Simulation summary

With GGA-PBEsol, we obtain for MgCdZn$_{2}$O$_{4}$ [P3m1, No. 156] (ordering with P3m1 symmetry, 30% of pairs unlike) a calculated band gap of 0.25 eV.